Calculated properties

## YZnSn (space group P63/mmc), As incorporated on the Sn sublattice, 1 in 12
r²SCAN results
ΔE_sub: -0.34 eV

## GdIrIn (space group P31m), Rh incorporated on the Ir sublattice (next to 6 Gd and 3 In), 1 in 9
r²SCAN results
ΔE_sub: -0.06 eV

## Zr2N (space group I41/amd), As incorporated on the N sublattice, 1 in 10
r2SCAN+D3(BJ)-ATM results
ΔE_sub: 3.94 eV

## SnS2 (space group I41/amd), C incorporated on the S sublattice, 1 in 16
HSE06 results
remark: doubtful: it includes the strain energy of another functional's geometry
ΔE_sub: 5.41 eV

## Sc4AsS4 (space group I4/m), Ga substituting for As, 1 in 4
PBEsol results
ΔE_sub: 2.10 eV

## LuCo3B2 (space group P6/mmm), Y substituting for Lu, 1 in 6
r²SCAN results
ΔE_sub: 0.29 eV

## G-phase MnAl12, Bi incorporated on the Mn sublattice, 1 in 4
PBEsol results
ΔE_sub: 4.78 eV

## Mg4Ag3Ga (space group P4/mmm), Cd incorporated on the Ag sublattice (site 2 of 2), 1 in 12
PBEsol results
ΔE_sub: 0.31 eV

## Sr3Ca2Sb3 (space group P63/mcm), Sc incorporated on the Ca sublattice, 1 in 8
r²SCAN results
ΔE_sub: 1.28 eV

## hexagonal YGaO3 (space group P63cm), Re incorporated on the Ga sublattice, 1 in 6
r2SCAN+rVV10 results
ΔE_sub: 4.05 eV

## Cu3AsSe4 (space group P-43m), Si incorporated on the As sublattice, 1 in 8
LDA results
remark: doubtful: it includes the strain energy of another functional's geometry
ΔE_sub: -1.15 eV

## ilmenite-type CaSnO3, Ru incorporated on the Sn sublattice, 1 in 8
r²SCAN results
ΔE_sub: 2.63 eV

## IrRhNi2 (space group I-4m2), Au incorporated on the Rh sublattice, 1 in 9
r2SCAN+SOC results
remark: doubtful: it includes the strain energy of another functional's geometry
ΔE_sub: 1.05 eV

## Hf3S2SeTe3 (space group Cm), Bi incorporated on the Hf sublattice (next to 2 S, 1 Se and 3 Te), 1 in 9
HSE06+D3(BJ) results
remark: doubtful: it includes the strain energy of another functional's geometry
ΔE_sub: 3.71 eV

## Ba2LaTaO6 (space group R-3), S incorporated on the O sublattice, 1 in 18
SevenNet-l3i5 (machine-learned potential) results
ΔE_sub: 2.72 eV

## SnSi6C4Ge3 (space group P1), Al substituting for Si (site 1 of 6), 1 in 18
LDA results
remark: doubtful: it includes the strain energy of another functional's geometry
ΔE_sub: -1.56 eV

## kyanite (Al2SiO5), Ru incorporated on the Al sublattice (site 1 of 4), 1 in 8
r²SCAN results
ΔE_sub: 6.96 eV

## ordered Cs0.75Na0.25Pb (space group P21/m), As incorporated on the Pb sublattice (5-fold site), 1 in 16
r2SCAN+rVV10 results
remark: doubtful
ΔE_sub: 0.07 eV

## Hf3Ni2Si4 (space group C2/m), Al incorporated on the Si sublattice (3-fold site), 1 in 12
PBEsol results
ΔE_sub: 0.76 eV

## Ca3Zn (space group Cmcm), Zr substituting for Ca (6-fold site), 1 in 18
SevenNet-0 (machine-learned potential) results
ΔE_sub: 1.29 eV

## Y8GaP3Se4 (space group R-3m), Cl incorporated on the Se sublattice (site 2 of 2), 1 in 8
r2SCAN+D3(BJ)-ATM results
remark: doubtful: it includes the strain energy of another functional's geometry
ΔE_sub: 0.76 eV

## Cs3TeO3F3 (space group R3), Cl incorporated on the F sublattice, 1 in 9
HSE06 results
ΔE_sub: 2.04 eV

## Ca2IrAgC (space group P4/mmm), Pt incorporated on the Ag sublattice, 1 in 6
PBEsol results
ΔE_sub: -0.37 eV

## HPb2PF10 (space group P-1), Ge incorporated on the Pb sublattice, 1 in 4
LDA results
remark: doubtful: it includes the strain energy of another functional's geometry
ΔE_sub: 1.13 eV